We ran r2SCAN+rVV10 on OsAlCl6 (space group R-3m) (remark: not the ground state) and found that its magnetic moment per atom is 0.00 Bohr magnetons per atom.
We ran HSE06 on Sr3ZnAl3Si2 (space group P-62m) (remark: doubtful) and found that its density of states within about 0.2 eV of the Fermi energy is 0.349 states/eV per atom.
We ran r2SCAN on fergusonite lutetium orthoniobate (space group C2/c, no. 15) (+2.4% uniaxial strain along [100]) and found that its longest Lu–neighbour distance in the first coordination sphere is 2.354 Å and its average lateral strain is -0.982 %.
When ordered Ta₀.₅Nb₁.₅Au (space group Amm2, no. 38) is calculated with HSE06 (remark: without LO-TO splitting), the maximum zone-center phonon frequency (no LO-TO splitting) is 259 1/cm.
We ran SevenNet-0 (machine-learned potential) on FeRbSe₂ (space group I4̄m2, no. 119) (remark: not the ground state) and found that its G_VRH is 12.12 GPa, its Hill Young's modulus EH is 31.23 GPa, its elastic modulus C11 is 49.07 GPa, its elastic modulus C12 is 12.68 GPa, its elastic modulus C13 is 16.88 GPa and its elastic modulus C33 is 32.68 GPa.
We ran rVV10 on Y₂H₂Se₃S (space group Pm, no. 6) and found that its average electron effective mass is 1.05 m0.
When D022 vanadium trialuminide (+1.6% uniaxial strain along [100]) is calculated with LDA, the lowest optical phonon frequency at Γ (imaginary shown as negative) is 228.5 1/cm.
We ran LDA on TlInZnSiTe4 (space group I222) (+1.5% uniaxial strain along [100]) and found that its atomic volume is 27.4 Å3/atom.
We ran PBEsol on GaRh₃CaGe (space group P6̄m2, no. 187) and found that its formation energy from the elements is -0.68 eV per atom.
When GeSn₂Se₆ (space group C2/m, no. 12) is calculated with rVV10 (remark: without LO-TO splitting), the maximum zone-center phonon frequency (no LO-TO splitting) is 228 1/cm.
When TiSHI (space group R3m, no. 160) is calculated with r2SCAN, the average electron effective mass is 1.25 m0.
When Ir₃SrB₂ (space group P6/mmm, no. 191) is calculated with HSE06, the bulk modulus is 241 GPa.